Calculated properties

According to SCAN, monoclinic HfMo$_2$N$_3$ (Cm) (remark: doubtful: it includes the strain energy of another functional's geometry) has a total energy minus that of the C2/m configuration in which 33% of pairs are unlike of -36.49 meV per atom.
According to PET-OMAD-S+D3(BJ) (machine-learned potential), Sc3In2Al3N8 (C2/m) (C2/m order with 67% unlike pairs) has a total energy minus that of the C2/m configuration in which 33% of pairs are unlike of 13.19 meV per atom.